First-principles data

Compound; Symmetry; Case; Functional; Result
CaGa4; I4/mmm; -; DFT (r2SCAN); "volumetric mass density 5.34 g/cm3; energy relative to competing phases -25 meV per atom; cohesive energy 3.11 eV/atom; density of states at the Fermi energy 0.15 per eV per atom"
Th2GeSe; #141; -; r2SCAN+rVV10; incompressibility 100 GPa
Hf2Pt2SnGe; I-42d; -; r2SCAN+rVV10; "volumetric mass density 12.92 g/cm3; energy relative to competing phases 17 meV per atom; cohesive energy 6.58 eV/atom"
Mg30HgZnSe31; #6; -; the study of doping limits (r2SCAN+rVV10, against HSE06's band edges); "n-type pinning energy below the CBM 0.88 eV; E_pin(p-type) − E_VBM 0.90 eV; lesser of the p-type doping limit above E_V and the n-type doping limit below E_C 0.88 eV"
Al3RuO6; #146; -; DFT (r2SCAN); "volumetric mass density 5.06 g/cm3; energy relative to competing phases 125 meV per atom; cohesive energy 6.04 eV/atom"
Ba2Ni2CuN2; #64; -; DFT (r2SCAN); "volumetric mass density 5.82 g/cm3; energy relative to competing phases 46 meV per atom; cohesive energy 4.28 eV/atom; density of states at the Fermi energy 0.30 per eV per atom"
BaLaSc6Au8Ge8; #143; -; DFT (r2SCAN); magnetic moment per atom 0.00 Bohr magnetons per atom
Bi4Fe8O19; #10; -; r2SCAN+U; "maximum on-site magnetic moment 3.92 μ_B; volume magnetization μ_0M 0.00 T; E(lowest non-FM order) − E(FM) -169 meV per magnetic atom"
Mg2Cu3Be; P63/mmc; (21-30) surface; DFT-PBEsol; surface energy 1.63 J/m²
Bi2Sb3As3O12; #2; -; DFT (r2SCAN); ΔE_f -1.35 eV/atom
LuHf2Pt3SnGeBi; #20; -; DFT (r2SCAN); ΔE_f -1.04 eV/atom
Nb10ZnAl4 (1 0 -1) surface; #10; -; DFT (r2SCAN); surface energy 2.27 J/m²
Cs2Mg2(NH2)Br5; #38; -; derived from HSE06, and from the study of self-trapping (r2SCAN+rVV10, with the carrier's self-interaction removed), with any spin-orbit correction; calculated band gap (including any spin-orbit correction) minus the self-trapped hole level depth 2.89 eV
Sc2InTe4; #63; -; hybrid DFT (HSE06); calculated band gap 0.00 eV
Cs9Rb10In(N3)20; #1; -; r2SCAN+rVV10; "volumetric mass density 3.25 g/cm3; energy relative to competing phases 27 meV per atom; cohesive energy 4.03 eV/atom"
KLiMgSiTe4; I-4; -; hybrid DFT (HSE06); magnetic moment per atom 0.00 Bohr magnetons per atom